First-principles data

r²SCAN gives tetragonal ordered Cu₂Mo₀.₅W₀.₅Se₄ (space group I4̄m2, #119) (remark: doubtful: it includes the strain energy of another functional's geometry) a formation energy per atom of -0.41 eV/atom.
rMS-RPBEl predicts that RhAuCuZn (space group F-43m) (remark: doubtful: it includes the strain energy of another functional's geometry) has a formation energy per atom of -0.19 eV/atom.
GGA-PBEsol predicts that orthorhombic PbSbO₂Cl (space group Cmcm, #63) has a formation energy per atom of -1.35 eV/atom.
HSE gives triclinic Cs₂Hg₃Sn₂S₈ (space group P1̄, #2) a formation energy per atom of -0.63 eV/atom.